cubic perovskite SrLiF3 was studied in r2SCAN+rVV10 (remark: with a line 82% as strong at 508 cm⁻¹), where its frequency of the strongest infrared line equals 130 cm⁻¹.
Within r²SCAN, trigonal PdRb2C2 (P-3m1) (remark: with a line 84% as strong at 100 cm⁻¹) is found to have a frequency of the strongest infrared line of 307 cm⁻¹.
Within r²SCAN, hexagonal PdBaNaH3 (P6_3/mmc) (remark: with a line 81% as strong at 1398 cm⁻¹) is found to have a frequency of the strongest infrared line of 278 cm⁻¹.
Within r²SCAN, tetragonal double perovskite GaSr2SbO6 (remark: with a line 83% as strong at 249 cm⁻¹) is found to have a frequency of the strongest infrared line of 656 cm⁻¹.